Ti2Ta5 (I4/mmm) / r2SCAN / lattice constant a 3.310 Å / lattice constant c 22.76 Å / density 13.33 g/cm³ / mean distance to the nearest neighbour 2.833 Å / shortest distance between two atoms 2.821 Å